First-principles data

Calculations on ZnGaBS4 in I-4, no. 82 with HSEsol yield a computed minimum vertical gap between the valence and conduction bands of 3.82 eV, a ρ of 3.55 g/cm³ and an energy above the convex hull of competing phases of -9 meV per atom.

Calculations on AgInS2 in Cm with DFT (PBE) yield an enthalpy of formation of -0.3 eV per atom.

With r2SCAN+U fit to orders, we obtain for Ni2Fe2Tc2O9 in P-3c1, no. 165 a Curie-Weiss temperature from energy mapping of -974 K.

With DD-r2SCANH with spin-orbit coupling, we obtain for NaLi2NbO4 in Pmn2_1, no. 31 a computed band gap E_g of 8.4 eV.

Calculations on BaCuF4 in Cmc21 with r2SCAN+rVV10 yield a total magnetic moment per atom of 0.0 Bohr magnetons per atom.

With DFT (r2SCAN), we obtain for PtAsP in P2_13, no. 198 a first-step O2 uptake by mass of 10.6 %.

Calculations on LiMn4O8 in I4_1/a, no. 88 with r2SCAN+U yield a rigidity modulus of 108 GPa and a Young's modulus of 273 GPa.

With DFT (r2SCAN), we obtain for CaTiN2 in Pmmn, no. 59 an enthalpy of formation of -1.6 eV per atom.

With r2SCAN+rVV10, from the elastic constants, we obtain for BaCu2O3 in Cmmm, no. 65 a longitudinal sound velocity v_l (polycrystalline average) of 5.29 km/s, a polycrystalline shear wave velocity v_s of 2.81 km/s and a Debye temperature θ_D calculated from elastic constants of 364 K.

Calculations on MgTcGe4 in I4/mcm, no. 140 with DFT (r2SCAN) yield a total magnetic moment per atom of 0.0 Bohr magnetons per atom.

Calculations on KB2AsO6 in Cc, no. 9 with hybrid DFT (HSE06) yield an enthalpy of formation of -2.0 eV per atom.

Calculations on KAgF3 in I4/mcm, no. 140 with DFT (r2SCAN) yield a ρ of 4.20 g/cm³, an energy above the convex hull of competing phases of 6 meV per atom, an E_coh of 3.31 eV per atom and a DOS at the Fermi level of 0.23 per eV per atom.